| Compound | Space group | Theory | Remark | E$_f$ [eV per atom] |
|---|---|---|---|---|
| LiZnBO3 | P-1 | DFT (PBEsol) | - | -2.11 |
| RbBaF$_3$ | R3c, rhombohedral | LAK | doubtful: it includes the strain energy of another functional's geometry | -3.67 |
| SrRuCoAs2 | I-4m2 | BEEF-vdW | - | -0.60 |
| CaRhO$_6$I | P312, trigonal | SevenNet-0 (machine-learned potential) | - | -1.20 |
| ordered Mg$_{0.5}$Zn$_{0.5}$NaF$_3$ | Fm-3m, cubic | r2SCAN meta-GGA | - | -3.07 |
| MgGe$_2$S$_2$Se | I4/mmm, tetragonal | WC | doubtful: it includes the strain energy of another functional's geometry | -0.62 |
| TaNS | R-3m, rhombohedral | rev-vdW-DF2 | - | -1.20 |
| MgTaZn2 | Fm-3m | BEEF-vdW | - | 0.23 |
| Ta2AgPt5 | P4/mmm | r2SCAN meta-GGA | - | -0.60 |
| LaHO$_2$ | P2$_1$/m, monoclinic | DFT (PBEsol) | - | -2.64 |
| ordered Mg$_{0.2}$Cd$_{0.2}$Zn$_{0.6}$Te | R3m, rhombohedral | DFT (PBEsol) | - | -0.46 |
| BiSbO3 | Pna21 | MACE-MPA-0 (machine-learned potential) | - | -1.45 |